DFT results

| formula | space group | system | functional | formation energy [eV] |
|---|---|---|---|---|
| monoclinic GaIn2ScO6 | Cm | neutral interstitial hydrogen (H_i), 30-atom cell, chemical potentials of the pure elements | PBEsol | 0.3 |